Calculated properties

formula	symmetry	system	theory	remark	result
SrTiSn3(11-20) surface	No. 194	thickness t = 6.9 Å	HISS	-	density of electronic states g(E) within roughly 0.2 eV on either side of the Fermi level 0.459 states/eV per atom
MgAg3	-	(0001) film, thickness: approx. 7 Å	HISS	-	density of electronic states g(E) within roughly 0.2 eV on either side of the Fermi level 0.359 states/eV per atom
Nb3S4	No. 164	sheet, 2L	HSE06+D3(BJ)	-	density of electronic states g(E) within roughly 0.2 eV on either side of the Fermi level 0.241 states/eV per atom
TaNbC	No. 156	-	MS2	-	density of electronic states g(E) within roughly 0.2 eV on either side of the Fermi level 0.267 states/eV per atom
VPd2Ag(110) surface	No. 123	thickness t = 7.8 Å	HSE	doubtful	density of electronic states g(E) within roughly 0.2 eV on either side of the Fermi level 0.499 states/eV per atom
Pu2Pd2In(100) surface	No. 127	thickness t = 3.7 Å	PBEsol+SOC	not the ground state	density of electronic states g(E) within roughly 0.2 eV on either side of the Fermi level 3.401 states/eV per atom; highest spin magnetic moment among all atomic sites 5.049 Bohr magnetons; largest absolute orbital contribution to an atom's magnetic moment 2.777 Bohr magnetons
Nb2IrCo3(10-10) surface	No. 194	thickness t = 4.1 Å	SG4	-	density of electronic states g(E) within roughly 0.2 eV on either side of the Fermi level 1.518 states/eV per atom
Fe8Ga(110) surface	No. 139	thickness t = 17.9 Å	r2SCAN+rVV10	-	density of electronic states g(E) within roughly 0.2 eV on either side of the Fermi level 0.609 states/eV per atom; spin polarisation in the vicinity of the Fermi level -50.93 %; highest spin magnetic moment among all atomic sites 2.990 Bohr magnetons
AuAl8	I4/mmm	(001) surface, 4.0 Å film	HSE	-	density of electronic states g(E) within roughly 0.2 eV on either side of the Fermi level 0.359 states/eV per atom
Y4CS3(100) surface	No. 139	thickness t = 8.1 Å	r2SCAN+D3(BJ)	doubtful	density of electronic states g(E) within roughly 0.2 eV on either side of the Fermi level 0.236 states/eV per atom
Au8Al(100) surface	No. 12	thickness t = 17.6 Å	vdW-DF3-opt2	-	density of electronic states g(E) within roughly 0.2 eV on either side of the Fermi level 0.303 states/eV per atom
IrGe2	No. 225	-	WC	-	density of electronic states g(E) within roughly 0.2 eV on either side of the Fermi level 0.406 states/eV per atom; Fermi velocity averaged over the Fermi surface 7.252 10⁵ m/s